Calculated properties

Crystal & Case & Functional & Remark & Result \\
\hline
amorphous SiO2 with 4.1 OH per nm² & isopropoxodimethylaluminium adsorbed on a full inhibitor layer of acetic acid (bound by AcOH + OH* → C2H3O2* + H2O; 3.4 per nm²), less one molecule per cell,, 1.45 nm² cell, gas at 10 Pa & transition-state theory on HSE06-D3(BJ)//r2SCAN+rVV10 & not checked against measurements; one patch of a glass that a learned potential made; the slab has a lower form; with estimated vibrations & log10 θ$_{eq}$ of the intact molecule at 250 °C, neglecting reactions -3.0 \\
bare Mo(110) slab & H2 adsorbed on a full inhibitor layer of hexanethiol (bound by HexSH → C6H13* + S* + ½ H2; 2.6 per nm²), 1.54 nm² periodic slab, gas held at 10 Pa & transition-state theory on optB88-vdW//r2SCAN+rVV10 & r2SCAN+rVV10 missed its lab check on layers' densities and losses & log10 θ$_{eq}$ of the intact molecule at 250 °C, neglecting reactions -6.9 \\
a-HfO$_{2}$ with a surface OH coverage of 6.7 per nm² & H2 adsorbed on a full inhibitor layer of butanethiol (bound by BuSH + OH* → C4H9S* + H2O; 3.3 per nm²), 1.19 nm² periodic slab, gas held at 10 Pa & transition-state theory on ωB97M-V//r2SCAN+rVV10 & r2SCAN+rVV10 missed its lab check on layers' densities and losses; one patch of a glass that a learned potential made & log10 θ$_{eq}$ of the intact molecule at 250 °C, neglecting reactions -7.9 \\
bare Ru(0001) slab & HCOOH adsorbed, 1.01 nm² periodic slab, gas held at 10 Pa & transition-state theory on optB88-vdW//r2SCAN+rVV10 & not checked against measurements & log10 θ$_{eq}$ of the intact molecule at 250 °C, neglecting reactions -4.6 \\
bare TiN(100) surface & tricarbonyl(trimethylenemethane)ruthenium adsorbed on a full inhibitor layer of pyrrole (bound by pyrrole → C4H4N* + ½ H2; 3.9 per nm²), 1.78 nm² periodic slab, gas held at 10 Pa & transition-state theory on optB88-vdW//r2SCAN+rVV10 & not checked against measurements; with estimated vibrations & log10 θ$_{eq}$ of the intact molecule at 250 °C, neglecting reactions -4.4 \\
a-TiO$_{2}$ with a surface OH coverage of 4.1 per nm² & bis(ethylcyclopentadienyl)ruthenium adsorbed on a full inhibitor layer of acetic acid (bound by AcOH + OH* → C2H3O2* + H2O; 4.1 per nm²), 1.46 nm² periodic slab, gas held at 10 Pa & transition-state theory on HSE06-D3(BJ)//r2SCAN+rVV10 & not checked against measurements; one patch of a glass that a learned potential made; with estimated vibrations & log10 θ$_{eq}$ of the intact molecule at 250 °C, neglecting reactions -4.2 \\
amorphous Si$_{3}$N$_{4}$ with 4.3 NH$_{2}$ and 4.3 NH per 100 Å² of surface & BCl3 adsorbed, 1.16 nm² periodic slab, gas held at 10 Pa & transition-state theory on HSE06-D3(BJ)//r2SCAN+rVV10 & not checked against measurements; includes a surface proton's move; one patch of a glass that a learned potential made; the slab has a lower form & log10 θ$_{eq}$ of the intact molecule at 250 °C, neglecting reactions 0.0 \\
O-Mo(NtBu)2(NMe2)* on amorphous Al$_{2}$O$_{3}$ (7.2 OH nm⁻²) formed from (tBuN)2(NMe2)2Mo and O-H* by HNMe2 elimination & H2 adsorbed, 2.22 nm² periodic slab, gas held at 10 Pa & transition-state theory on r2SCAN+rVV10 & not checked against measurements; one patch of a glass that a learned potential made; the precursor's own reaction is doubtful; the slab has a lower form & log10 θ$_{eq}$ of the intact molecule at 250 °C, neglecting reactions -7.9 \\
bare Cu(111) slab & TaCl5 adsorbed on a full inhibitor layer of butanethiol (bound by BuSH → C4H9S* + ½ H2; 6.1 per nm²), 1.48 nm² periodic slab, gas held at 10 Pa & transition-state theory on optB88-vdW//r2SCAN+rVV10 & not checked against measurements; with estimated vibrations & log10 θ$_{eq}$ of the intact molecule at 400 °C, neglecting reactions -8.8 \\
hydroxylated monoclinic ZrO$_{2}$($\bar{1}$11) facet bearing 4.5 bridging OH groups per square nanometer & H2O adsorbed on a full inhibitor layer of (dimethylamino)trimethylsilane (bound by SiMe3(NMe2) + H* → SiC3H9* + C2H7N; 3.0 per nm²), 1.33 nm² periodic slab, gas held at 10 Pa & transition-state theory on optB88-vdW//r2SCAN+rVV10 & r2SCAN+rVV10 missed its lab check on layers' densities and losses & log10 θ$_{eq}$ of the intact molecule at 250 °C, neglecting reactions -5.5 \\
bare W(110) & HfCl4 adsorbed on a full inhibitor layer of benzaldehyde (bound by benzaldehyde → C7H5O* + ½ H2; 2.0 per nm²), less one molecule per cell,, 1.48 nm² cell, gas at 10 Pa & transition-state theory on r2SCAN+rVV10 & not checked against measurements; with estimated vibrations & log10 θ$_{eq}$ of the intact molecule at 250 °C, neglecting reactions 0.0 \\
OH-terminated a-MoO$_{3}$ (4.1 OH/nm²) as a model for molybdenum native oxide & MoO2Cl2 adsorbed on a full inhibitor layer of butanethiol (bound by BuSH + OH* → C4H9S* + H2O; 4.1 per nm²), less one molecule per cell,, 1.46 nm² periodic slab, gas held at 10 Pa & transition-state theory on optB88-vdW//r2SCAN+rVV10 & not checked against measurements; one patch of a glass that a learned potential made; with estimated vibrations & log10 θ$_{eq}$ of the intact molecule at 400 °C, neglecting reactions -5.5 \\
clean Si(100)-p(2×2) with buckled dimers & B2H6 adsorbed, 1.18 nm² periodic slab, gas held at 10 Pa & transition-state theory on rev-vdW-DF2//r2SCAN+rVV10 & this method missed its lab check on desorption & log10 θ$_{eq}$ of the intact molecule at 250 °C, neglecting reactions -7.8 \\
Cu$_{2}$O(100) model of the Cu native oxide, with 5.6 bridging OH sites per nm² & MoO2Br2 adsorbed, 1.43 nm² periodic slab, gas held at 10 Pa & transition-state theory on r2SCAN+rVV10 & not checked against measurements; an electron probably moves on adsorption & log10 θ$_{eq}$ of the intact molecule at 250 °C, neglecting reactions -0.4 \\